Computed values

With transition-state theory on optB88-vdW//r2SCAN+rVV10, we obtain for the reaction Mo(PhEt)2 → Mo(PhEt)* + PhEt (Mo(PhEt)2 = bis(ethylbenzene)molybdenum) on hydroxylated monoclinic ZrO$_2$($\bar{1}$11) with 4.5 bridging OH nm⁻² (1.33 nm² surface unit cell, gas-phase pressure of 10 Pa) (remark: r2SCAN+rVV10 missed its lab check on sticking probabilities; a higher saddle may lie on the way; a lower path may exist; an upper limit) a log₁₀ of the net reaction rate per surface site (s⁻¹) at 150 °C, side reactions ignored of -6.8, a log₁₀ of the net reaction rate per surface site (s⁻¹) at 250 °C, side reactions ignored of -5.7, a log₁₀ of the net reaction rate per surface site (s⁻¹) at 350 °C, side reactions ignored of -4.9 and a log₁₀ of the net reaction rate per surface site (s⁻¹) at 450 °C, side reactions ignored of -4.4.
With HSE06, we obtain for Se on N's site in h-BN (P63/mmc) (remark: the host's gap may be too narrow; this method missed its lab check) a charge-state transition level (+1/0) referenced to the VBM of 3.89 eV, a charge-state transition level (+1/0) under the CBM of 1.63 eV, a charge-state transition level (0/-1) referenced to the VBM of 4.34 eV and a charge-state transition level (0/-1) under the CBM of 1.17 eV.
With ωB97M(2) with measured sublimation enthalpies and rev-vdW-DF2's formation energy of the solid, we obtain for the reaction 1/2 [RhCl(CO)2]2(g) + 3/2 [Al(CH3)2Cl]2(g) + 2 H2(g) → RhAl(s) + 2 Al(CH3)Cl2(g) + 2 CO(g) + 4 CH4(g) (remark: the same calculation in ωB97M-V missed its lab check) a ΔH_298K for the reaction of -2.24 eV.
Calculations on the reaction Rh(MeCp)(chd)(g) + 24 HCOOH(g) → Rh(s) + 36 CO(g) + 39/2 H2(g) + 12 H2O(g) (chd: 1,3-cyclohexadiene) with rev-vdW-DF2 (remark: this method missed its lab check, putting depositions too far uphill) yield a ΔE$_{elec}$ of reaction of 38.76 eV, a thermodynamic driving force as ΔG of reaction at 200 °C, each gas at 1 bar of 3.90 eV, a thermodynamic driving force as ΔG of reaction at 300 °C, each gas at 1 bar of -2.12 eV and a thermodynamic driving force as ΔG of reaction at 400 °C, each gas at 1 bar of -8.15 eV.
Calculations on the gas-phase ion-pair formation e⁻ + RuF6 → RuF5⁺ + F⁻ + e⁻ with ωB97M-V//ωB97X-D3(BJ) (remark: not checked against measurements) yield a thermodynamic threshold energy at 0 K of 10.55 eV.
Calculations on the gas-phase dissociative electron attachment e⁻ + WHCl → WCl⁻ + H with ωB97M-V//ωB97X-D3(BJ) (remark: not checked against measurements) yield a thermodynamic threshold energy at 0 K of 1.35 eV.
Calculations on the gas-phase reaction BCl(OH)2 → BCl(OH) + OH with CCSD(T)//PBE0-D3(BJ) (remark: not checked against measurements) yield a reaction enthalpy for bond cleavage at 298 K of 611.9 kJ mol⁻¹.
With LAK on r2SCAN geometries, we obtain for a Ga atom (neighbours O at 1.81, 1.83, 1.88 and 1.92 Å; nearest metal Zn at 3.16 Å; 4.95 Å from the defect) at an O vacancy (charge +1; the missing O was bonded to 1 Ga and 3 Zn; nearest metals Zn at 1.4 Å, Zn at 2.1 Å, Zn at 2.2 Å, Ga at 2.3 Å and Zn at 3.4 Å) in amorphous oxide of Ga and Zn in the atomic ratio 1:5 (remark: a learned potential made the glass; this form is never the stable one in HSE06) a s-like net spin within the atom's PAW radius of 0.002 electrons, a p-electron spin moment of the atom within its PAW sphere of 0.003 electrons and a d-projected spin population within the atomic PAW sphere of 0.001 electrons.
With HSE06 on r2SCAN geometries, we obtain for an O atom (bonded to 3 In and 1 Ga; 3.36 Å from the defect) at interstitial H (charge +1; as a hydroxyl; nearest metals Zn at 2.4 Å, Zn at 2.4 Å, In at 2.5 Å, Zn at 2.8 Å and In at 2.9 Å) in amorphous indium gallium zinc oxide with an atomic ratio of In:Ga:Zn = 5:1:6 (remark: such values missed their lab check; a learned potential made the glass) an oxygen-17 quadrupolar coupling C_Q of 2.23 MHz.
With r2SCAN, we obtain for rhombohedral aluminum oxide (Al$_2$O$_3$) (R$\bar{3}$c) (α-Al2O3 structure type, biaxial tension, ε$_{xx}$ = ε$_{yy}$, σ$_{zz}$ = 0, z ⊥ (0001)) (remark: past the first instability in r2SCAN) a lowest phonon frequency at 16% biaxial strain (small-supercell wavevectors, translational modes excluded, negative if imaginary) of 0.75 THz.
Calculations on a K interstitial in cubic diamond (carbon) (at the lowest point of the migration energy curve) with r2SCAN (remark: this method missed its lab check) yield a relaxation volume at charge +1, Fermi level at the top of the valence band of 18.7 Å^3 and a relaxation volume for q = +1, E$_F$ at the CBM of 19.5 Å^3.
Calculations on the reaction O-H* + AlMe3 → O-AlMe2* + CH4 (first ligand exchange) on Si(100)-2×1 saturated with coadsorbed OH and H (one pair per dimer, all OH on one side of the row) (slab area 1.18 nm² per cell) with r2SCAN+rVV10 (remark: its k-points omit Γ, so the gap may be too wide) yield a slab ε$_{LUMO}$ referenced to the vacuum level (after the step, any evolved gas removed) of -3.73 eV.
Calculations on Mo(N(CH3)2)(NH) adsorbed on Mo/N-terminated β-Mo2N(001) with RPBE//rev-vdW-DF2 (remark: the same calculation in rev-vdW-DF2 missed its lab check) yield an E$_f$ (vs. Mo(s), CH$_4$(g), NH$_3$(g), H$_2$(g)) of 2.49 eV.
With HSE06 ΔSCF on r2SCAN+rVV10 geometries, we obtain for a surface Hf atom (bonded to 6 O, and to Cl of the adsorbate; 1.6 Å below the adsorbate-free surface's top heavy atom; one of 2 alike) beside the adsorbed product of the step O-H* + SiCl4 → O-SiCl3* + HCl on hydroxylated monoclinic HfO$_2$($\bar{1}$11) surface (2.3 terminal OH/nm², 2.3 bridging OH/nm²) (coverage = 0.76/nm2) (remark: its lab check passed, but had no case like this; its calibration, in a metal, may not carry over; the product may have lower forms; less sure for a transition metal in a compound) a binding energy E$_b$ of the hafnium 4f7/2 level with respect to the vacuum level of the surface without adsorbates (calibrated to one measured line) of 21.58 eV.
With PBEsol on r2SCAN+rVV10 geometries, we obtain for a short-circuited CoAl(110)/HfO$_2$(001)/CoAl(110) capacitor with a ferroelectric Pca2_1 film (8-cation-layer monodomain film, abrupt interfaces, CsCl-type CoAl electrodes strained to match, cubic fluorite as the polarization reference) (remark: the same calculation in HSE06 missed its lab check; the electrode is strained by up to 7.3%) an n-type Schottky barrier with polarisation pointing away from the interface of 1.53 eV, an electron barrier Φ$_e$ at the interface with positive bound polarization charge of 2.35 eV, a hole Schottky barrier height with polarization pointing away from the interface of 2.92 eV and a p-type Schottky barrier with polarisation pointing towards the interface of 2.10 eV.
With r2SCAN+rVV10, we obtain for polar orthorhombic ZrO$_2$ (space group 29) with a cation-site Ge fraction of 6.25% ((111)-oriented film at -2% biaxial strain, single Zr$_{30}$Ge$_2$O$_{64}$ special quasirandom structure) (remark: not checked against measurements) a calculated band gap (counting any defect levels) of 4.31 eV.
Calculations on a Si atom (bonded to 3 O at 1.71 to 1.87 Å; 1.6 Å from the defect's centre; 2.1 Å into the amorphous SiO2 from the interface) at an O vacancy (charge -2; 3.1 Å into the amorphous SiO2 from the interface) in a stack of a-HfO$_2$/a-SiO$_2$ stack with r2SCAN ΔSCF on HSE06 geometries (remark: atoms' shifts narrowly missed their lab check; one small model of the interface; the frozen core made Si's shifts 12% too large in test molecules) yield a Si 2p binding energy shift with respect to the same atom without the defect of -3.40 eV.
With HSE06 ΔSCF, we obtain for a Si atom (bonded to 4 O at 1.53 to 1.70 Å; 1.5 Å from the defect's centre; 4.0 Å into the amorphous SiO2 from the interface) at an O dangling bond (backed by one Si) (charge -1; 5.5 Å into the amorphous SiO2 from the interface) in a stack of SiO2 on Si(001) under 1.5% biaxial tension (remark: atoms' shifts narrowly missed their lab check; one small model of the interface; the frozen core made Si's shifts 12% too large in test molecules; includes this model's interface dipole) a Si 2p core-level binding-energy shift ΔE$_B$ from the average peak position inside the pristine silicon of 1.07 eV.
With B3LYP-D4/C-PCM, we obtain for the transition state in the aqueous cleavage of the Ge-H bond of GeH(GeH3)2-H (a cluster model of germanium) by water (1 further explicit water, in pure water, direct path with no adduct; at this point: Ge-O forms, Ge-H breaks and H transfer) a Ge–H distance to the leaving group of 2.229 Å, a magnitude of the unstable-mode frequency of 528 cm⁻¹, a forming Ge–O bond distance of 2.011 Å and a ∠(incoming group···central atom–leaving group) of 64 deg.
Calculations on the gas-phase dissociative electron attachment e⁻ + Si(iPr)F3 → Si(iPr)F2 + F⁻ with ωB97M-V//ωB97X-D3(BJ) (remark: not checked against measurements) yield a thermodynamic threshold energy at 0 K of 3.70 eV.
Calculations on the 12 O atoms (those within 4 Å of the defect) at an O vacancy holding one H (charge -1; as H on metal; the missing O was bonded to 2 In and 2 Zn; nearest metals In at 2.2 Å, In at 2.2 Å, Zn at 2.5 Å, Zn at 2.9 Å and Zn at 3.0 Å) in amorphous indium gallium zinc oxide with an atomic ratio of In:Ga:Zn = 2:1:2 with r2SCAN (remark: not checked against measurements; a learned potential made the glass; it may ionize in a larger cell; metals trap two of the electrons, and in HSE06 such forms are almost never as stable as charge +1; includes a lasting rearrangement of the glass; without the cell's charged background, about 0.2 eV higher per unit of positive charge) yield an initial-state contribution to the mean oxygen 1s binding-energy shift from the same atoms in the absence of the defect of -0.03 eV.
With PBE0-D3(BJ)//ωB97X-D3(BJ), we obtain for the fragmentation of gaseous W(OH)$_2$ into W(OH) and OH⁻ upon electron capture (remark: not checked against measurements; a ground state's spin is unsure) a thermodynamic threshold energy at 0 K of 3.72 eV.
Calculations on Ta at the coincidence interface of Ru(0001) with β-Si3N4(0001) (one solute atom per 1.58 nm², matched at 25:3 surface cells, rotated by 30°, Si3N4 strained by 2.6% and 2.6%) with r2SCAN (remark: not checked against measurements; an idealized interface, with no sites tried inside the Si3N4) yield a solute free-surface segregation energy, Ru fracture surface vs bulk Ru substitutional site (negative if favourable) of -0.53 eV.
Calculations on an O atom (bonded to 2 In and 1 Ga; to 2 In and 2 Ga without the defect; 3.56 Å from the defect) at an O vacancy (charge +2; the missing O was bonded to 1 In, 2 Ga and 1 Zn; nearest metals In at 2.3 Å, Zn at 2.3 Å, Ga at 2.4 Å, Ga at 2.7 Å and Ga at 2.9 Å) in amorphous InGaZnO$_4$ with r2SCAN (remark: not checked against measurements; a learned potential made the glass; includes a lasting rearrangement of the glass; without the cell's charged background, about 0.2 eV higher per unit of positive charge; with the core hole its sign may differ) yield an O 1s binding energy shift without final-state effects, relative to the O average in the defect-free film of 0.02 eV and a defect-induced initial-state shift in the O 1s binding energy of the same atom of -0.13 eV.
With HSE06-D3//r2SCAN+rVV10, we obtain for AlMe2(OiPr) adsorbed on β-Si3N4(0001) with 6.0 F and 6.0 NH per nm² (coverage 0.67 per nm², reacted: split into AlC4H10OF (with F from the surface, on F) and CH3 (on Si), 1 Al-C bond opened) (remark: not checked against measurements; counts from the monomer, though the vapour can be largely dimers; other products may be lower) an energy of reactive adsorption from the gas phase, negative for exothermic adsorption of -1.43 eV.
With PBEsol, we obtain for a perovskite-type SrTiO$_3$/SrHfO$_3$ superlattice with (111) interfaces (2 and 2 cation planes in turn, stress-free, space group Pc, pseudocubic axes a ≤ b ≤ c, single domain at 0 K and fixed strain) (remark: the same calculation in r2SCAN+rVV10 missed its lab check; omits the quantum motion that keeps real SrTiO3 non-polar) a smallest eigenvalue of the static dielectric tensor of 68.9, an intermediate principal static dielectric constant of 120 and a maximum static dielectric eigenvalue ε$_{max}$ of 161.
With RPBE//r2SCAN+rVV10, we obtain for the removal of one surface atom as AlCl3(g) on AlN(10-10), with one OH on each top Al and one H on each top N, after replacing 6.5 OH per nm² by Cl (0.93 nm^2 surface supercell) (remark: not checked against measurements; an upper bound; the starting surface has a lower form) an energy required for removal at the least strongly held site found, any ligands being taken from the surface of 4.22 eV.
With transition-state theory on r2SCAN+rVV10 (no better than guessing on published processes), we obtain for the initial uptake of tricarbonyl(trimethylenemethane)ruthenium after the inhibitor thiophene (100 Pa; a layer with a one-molecule gap in each cell wherever it stays) on bare Ru(0001) vs. a-SiO$_2$ (4.1 OH/nm²) (10 Pa precursor partial pressure) (remark: this method missed its lab check on sticking probabilities; first steps on ideal surfaces, not a film's selectivity; one patch of a glass that a learned potential made; the reference surface relaxed to a lower form; the slab has a lower form; this approach missed its lab check on selectivity; uptake on Ru(0001) is rough) a log10(R_Ru(0001)/R_SiO$_2$) for uptake at 150 °C of 7.6.
With RPBE//rev-vdW-DF2, we obtain for CH$_2$CHC_ad → CHCHC_ad + H_ad on δ-Ni$_2$Si (100) (Ni-terminated, axes b < a < c) (remark: not checked against measurements) an energy change of the surface reaction, each species adsorbed on its own of 0.16 eV.
With r2SCAN+rVV10, we obtain for polar o-Hf$_{0.5}$Zr$_{0.5}$O$_2$ with 6.25% of the cations replaced by Sc and 1.56% of the O sites left vacant as compensation ((111)-oriented film at -3% biaxial strain, single Hf$_{15}$Zr$_{15}$Sc$_2$O$_{63}$ special quasirandom structure) (remark: not checked against measurements) a cell parameter a of 5.169 Å, a lattice parameter b of 4.986 Å and a c-axis lattice constant of 5.037 Å.
With r2SCAN, we obtain for an O atom (bonded to 1 In and 3 Zn at 1.92 to 2.22 Å) in amorphous indium gallium zinc oxide with an atomic ratio of In:Ga:Zn = 3:1:1 (defect-free quenched configuration #2) (remark: such values missed their lab check; a learned potential made the glass) an oxygen-17 quadrupolar coupling C_Q of 1.40 MHz and an asymmetry parameter of the nuclear quadrupole interaction of 0.89.
Calculations on the fragmentation of gaseous Re(OH)$_4$ into Re(OH)$_3$ and OH⁻ upon electron capture with r2SCAN-D4//ωB97X-D3(BJ) (remark: not checked against measurements) yield a thermodynamic threshold energy at 0 K of 1.82 eV.